Measurements on Zn2GeO4 (R-3) find a band gap of 4.68 eV. Zn2GeO4 in R-3 (on the r2SCAN structure) was studied in CAM-B3LYP, where its computed smallest valence-to-conduction band separation at the same k-point equals 7.19 eV.
Measurements on BaTiO3 (Pm-3m) find a bulk modulus of 200 GPa (cubic perovskite). Within LDA, cubic BaTiO3 in Pm-3m is found to have a B0 of 196 GPa.
Ca4Al6WO16 in I-43m was studied in rev-vdW-DF2, where its rigidity modulus μ of the isotropic aggregate equals 33.6 GPa, its aggregate Young's modulus equals 89.1 GPa, its Poisson's ratio (polycrystalline average) equals 0.324, its C11 equals 108 GPa, its C12 equals 72.6 GPa and its C13 equals 72.6 GPa.
In experiments on BiOBr (P4/nmm), a = 3.926, c = 8.103 Å (PbFCl type, 298 K). tetragonal BiOBr in #129 was studied in MS2, where its lattice parameter a equals 3.909 Å and its lattice parameter c equals 8.628 Å.